Task: estimate the RPBE//r²SCAN+rVV10 result for the etch step (*Ge)(*Si)SiCl2 + HCl(g) → (*Si)SiCl3 + *GeH (HCl breaking the Si-Ge back bond; once the site has reacted with 1 Cl2) on Si0.5Ge0.5(100)-(2×1), with one Cl on each dimer atom (1.22 nm² cell) (remark: not checked against measurements; includes the strain of a crowded layer; one random arrangement of the alloy).
Answer: adsorption energy before reaction (negative if bound) 0.06 eV and reaction energy (from the separated reactants to the product, at the best site found) 0.29 eV

Task: estimate the rev-vdW-DF2//r²SCAN+rVV10 result for the etch step (*Ge)(*GeH)GeF2 + HCl(g) → (*Ge)GeClF2 + *GeH2 (HCl breaking the Ge-Ge chain bond; once the site has reacted with 1 HF) on H/Ge(110) at a coverage of one H on every top-layer Ge atom (simulation box with 1.36 nm² in-plane area) (remark: not checked against measurements).
Answer: adsorption energy before reaction (negative if bound) -0.27 eV, reaction energy (from the separated reactants to the product) 0.40 eV and reaction energy (from the separated reactants to the product, at the best site found) 0.11 eV

Task: estimate the rev-vdW-DF2//r²SCAN+rVV10 result for the etch step (*N)SiF3 + HF(g) → *NH + SiF4(g) (HF breaking the last Si-N back bond; once the site has reacted with 2 HF) on amorphous Si₃N₄ with surface concentrations [F] = 4.3 nm⁻² and [NH] = 4.3 nm⁻² (Si center with bond distances of 1.57, 1.58 and 1.58 Å to F and 1.67 Å to N before reaction, 1.67 Å bond cleaved, 1.16 nm² simulation cell) (remark: not checked against measurements; one patch of a glass that a learned potential made; one site of one small amorphous model; the surface is metastable, as it has a lower form).
Answer: adsorption energy before reaction (negative if bound) -0.30 eV

Q: What does HSE06-D3(BJ)//r²SCAN+rVV10 give for the reaction O-SiH(NMe2)2* + H → O-SiH(NMe2)(NMeCH2)* + H2 (hydrogen abstraction by a radical; following O-H* + SiH(NMe2)3 → O-SiH(NMe2)2* + HNMe2; the grafted Si is bonded to one O of the surface) on SiO₂(101) surface (α-cristobalite) bearing 4.9 OH/nm² as single silanols (slab model with a 1.63 nm² lateral cell) (remark: not checked against measurements)?
A: The adsorption energy before reaction (negative if bound) is 0.04 eV, the reaction energy (from the separated reactants to the separated products) is -0.29 eV, the reaction energy (from the separated reactants to the separated products, at the best site found) is -0.48 eV, the reaction energy (from the separated reactants to the adsorbed products, before desorption) is -0.34 eV and the desorption energy of the gaseous product is 0.05 eV.

Task: estimate the RPBE//r²SCAN+rVV10 result for the reaction C2H2(g) → C2H2* (addition to dangling bonds; one C atom bonds to each site) at the two atoms of one dimer (bare Si and bare Si) on H/Si(001)-(2×1), H-covered everywhere but the reaction site (slab model with a 2.36 nm² lateral cell) (remark: not checked against measurements).
Answer: adsorption energy before reaction (negative if bound) -0.04 eV and reaction energy (from the separated reactants to the product) -2.48 eV

Task: estimate the rev-vdW-DF2//r²SCAN+rVV10 result for the reaction SiH2Cl2(g) → SiHCl2* + H* (dissociative adsorption) at the two atoms of one dimer (bare Si and bare Si) on clean Si(001)-2×1 with a single P atom immediately beneath the site (slab model with a 2.36 nm² lateral cell) (remark: not checked against measurements).
Answer: adsorption energy before reaction (negative if bound) -0.35 eV and reaction energy (from the separated reactants to the product) -2.16 eV

Task: estimate the rev-vdW-DF2//r²SCAN+rVV10 result for the etch step CH3Cl(g) → CH3 (on 1 O) + Cl (on 2 In) (CH3Cl breaking its C-Cl bond) on bare bixbyite In2O3(111) (1.78 nm² cell) (remark: not checked against measurements).
Answer: adsorption energy before reaction (negative if bound) -0.71 eV and reaction energy (from the separated reactants to the product) -1.75 eV

Task: estimate the HSE06-D3(BJ)//r²SCAN+rVV10 result for the reaction SiH4(g) → SiH3* + H* (dissociative adsorption) at the two atoms of one dimer (bare As and bare As) on clean β2(2×4)-reconstructed GaAs(001) (topmost dimer, cell area 2.55 nm²) (remark: not checked against measurements).
Answer: adsorption energy before reaction (negative if bound) -0.47 eV and reaction energy (from the separated reactants to the product) 0.39 eV

Task: estimate the ωB97M-V//r²SCAN+rVV10 result for the reaction Al(CH3)3(g) → Al(CH3)2* + CH3* (dissociative adsorption; Al(CH3)2 goes to the N atom and CH3 to the Al atom) at two bonded surface atoms (bare Al and bare N) on clean AlN(11-20) (1.07 nm² cell) (remark: not checked against measurements).
Answer: adsorption energy before reaction (negative if bound) -2.98 eV

Task: estimate the HSE06-D3(BJ)//r²SCAN+rVV10 result for the etch step CHF3(g) → CF2 (near the surface, with no covalent bond to it) + F (on 1 Hf) + H (on 1 O) (CHF3 breaking its C-F bond) on a-HfO₂ surface, no adsorbates (periodic surface cell, 1.19 nm² in area) (remark: not checked against measurements; one patch of a glass that a learned potential made).
Answer: adsorption energy before reaction (negative if bound) -0.76 eV and reaction energy (from the separated reactants to the product) -0.47 eV

Task: estimate the r²SCAN+rVV10 result for the reaction BH3(g) → BH2* + H* (dissociative adsorption; BH2 goes to the Ge atom and H to the Si atom) at the two atoms of one dimer (bare Si and bare Ge) on clean Si₀.₇₅Ge₀.₂₅(001)-(2×1) strained to Si (−1.0%) (slab model with a 2.36 nm² lateral cell) (remark: not checked against measurements; one random arrangement of the alloy).
Answer: adsorption energy before reaction (negative if bound) -1.84 eV

Task: estimate the RPBE//r²SCAN+rVV10 result for the reaction O-H* + SiH2Cl2 → O-SiH2Cl* + HCl (first ligand exchange) on hydroxylated wurtzite ZnO(0001), with 5.6 bridging OH per nm² (1.08 nm² cell) (remark: not checked against measurements; a more strongly bound state lies off this path; the polar slab has an unscreened field).
Answer: adsorption energy before reaction (negative if bound) -0.37 eV

Q: What does HSE06-D3(BJ)//r²SCAN+rVV10 give for the reaction GeH4(g) + H* → GeH3* + H2(g) (exchange with a surface group; the molecule's H atom bonds to the surface group's H atom, and the rest of the molecule stays on the surface) at a surface N adatom on H-covered GaN(0001)-2×2 with N adatoms (1.05 nm² cell) (remark: not checked against measurements)?
A: The adsorption energy before reaction (negative if bound) is -0.39 eV, the reaction energy (from the separated reactants to the separated products) is -0.01 eV, the reaction energy (from the separated reactants to the adsorbed products, before desorption) is -0.12 eV and the desorption energy of the gaseous product is 0.11 eV.

Task: estimate the HSE06-D3(BJ)//r²SCAN+rVV10 result for the reaction SiMe3(NMe2) → SiMe3* + NMe2* (dissociative adsorption) on bare monoclinic WO3(001) (1.08 nm² cell) (remark: not checked against measurements).
Answer: adsorption energy before reaction (negative if bound) -1.04 eV

Task: estimate the HSE06-D3(BJ)//r²SCAN+rVV10 result for the reaction SiH2Cl2(g) → SiHCl2* + H* (dissociative adsorption; SiHCl2 goes to the Sn atom and H to the Si atom) at the two atoms of one dimer (bare Si and bare Sn) on unpassivated, adsorbate-free Si(001) surface, 2×1 (slab model with a 2.36 nm² lateral cell) (remark: not checked against measurements).
Answer: adsorption energy before reaction (negative if bound) -0.69 eV and reaction energy (from the separated reactants to the product, at the best site found) -1.92 eV

Q: What does r²SCAN+rVV10 give for the etch step Cl2(g) → Cl (held as an anion, near the surface but with no covalent bond to it) + Cl (on 1 S) (Cl2 breaking its Cl-Cl bond) on monolayer MoS2 (1.40 nm² cell) (remark: not checked against measurements)?
A: The adsorption energy before reaction (negative if bound) is -0.26 eV and the reaction energy (from the separated reactants to the product) is 0.88 eV.

Task: estimate the RPBE//r²SCAN+rVV10 result for the reaction AsH3(g) → AsH2* + H* (dissociative adsorption) at the two atoms of one dimer (bare Si and bare Si) on clean Si₀.₂₅Ge₀.₇₅(001)-(2×1) strained to Si (−3.0%) (slab model with a 2.36 nm² lateral cell) (remark: not checked against measurements; one random arrangement of the alloy).
Answer: adsorption energy before reaction (negative if bound) -0.30 eV and reaction energy (from the separated reactants to the product) -1.70 eV

Q: What does rev-vdW-DF2//r²SCAN+rVV10 give for the ligand transfer F* + Si(CH3)4 → CH3* + SiF(CH3)3, which hands CH3 to a top Ga atom (originally bonded to 5 F) on (01-12) GaF₃ at the fivefold site (periodic surface cell, 2.01 nm² in area) (remark: not checked against measurements)?
A: The adsorption energy before reaction (negative if bound) is -0.89 eV, the reaction energy (from the separated reactants to the separated products) is -0.18 eV, the reaction energy (from the separated reactants to the adsorbed products, before desorption) is -1.43 eV and the desorption energy of the gaseous product is 1.24 eV.

Q: What does HSE06-D3(BJ)//r²SCAN+rVV10 give for the reaction SiHCl(g) → SiHCl* (addition to dangling bonds; the Si atom bridges the two sites) at two neighbouring top atoms (bare C and bare C) on otherwise H-covered 4H-SiC(000-1) (0.98 nm² cell) (remark: not checked against measurements; one of the step's bonds has already formed)?
A: The adsorption energy before reaction (negative if bound) is -3.36 eV.

Q: What does RPBE//r²SCAN+rVV10 give for the ligand transfer F* + Si(CH3)4 → CH3* + SiF(CH3)3, which hands CH3 to a top Hf atom (originally bonded to 6 F) on HfF₄ (100) (periodic surface cell, 1.52 nm² in area) (remark: not checked against measurements)?
A: The adsorption energy before reaction (negative if bound) is 0.46 eV, the reaction energy (from the separated reactants to the separated products) is 0.80 eV, the reaction energy (from the separated reactants to the adsorbed products, before desorption) is 1.09 eV and the desorption energy of the gaseous product is -0.28 eV.

Task: estimate the rev-vdW-DF2//r²SCAN+rVV10 result for the ligand transfer F* + HCl → Cl* + HF, which hands Cl to a top Al atom (originally bonded to 2 O and 2 F) on non-crystalline Al₂O₃ with 7.2 F atoms per square nanometre (periodic surface cell, 1.11 nm² in area) (remark: not checked against measurements; one patch of a glass that a learned potential made; the surface is metastable, as it has a lower form).
Answer: adsorption energy before reaction (negative if bound) -0.53 eV, reaction energy (from the separated reactants to the separated products) 0.24 eV, reaction energy (from the separated reactants to the adsorbed products, before desorption) -0.14 eV and desorption energy of the gaseous product 0.39 eV

Task: estimate the r²SCAN+rVV10 result for the reaction SiH4(g) → SiH3* + H* (dissociative adsorption; SiH3 goes to the P atom and H to the Ga atom) at the two atoms of one dimer (bare Ga and bare P) on (2×4) mixed-dimer phase of the bare GaP(001) surface (slab model with a 2.36 nm² lateral cell) (remark: not checked against measurements).
Answer: adsorption energy before reaction (negative if bound) -0.25 eV and reaction energy (from the separated reactants to the product) -0.91 eV

Q: What does r²SCAN+rVV10 give for the ligand transfer F* + AlCl(CH3)2 → Cl* + AlF(CH3)2, which hands Cl to a top Ga atom (originally bonded to 3 F and 2 O; already with 2 Cl in place of as many F) on fluorinated β-Ga₂O₃(010) with 11.6 F/nm² (periodic surface cell, 1.37 nm² in area) (remark: not checked against measurements; the surface is metastable, as it has a lower form)?
A: The adsorption energy before reaction (negative if bound) is -2.17 eV.

Task: estimate the rev-vdW-DF2//r²SCAN+rVV10 result for the etch step CCl4(g) → CCl3 (on 2 Re) + Cl (on 3 Re), where the CCl3 is held only through its Cl, with no bond from its C to the surface (CCl4 breaking its C-Cl bond) on adsorbate-free Re(0001) (periodic surface cell, 1.05 nm² in area) (remark: not checked against measurements).
Answer: adsorption energy before reaction (negative if bound) -1.26 eV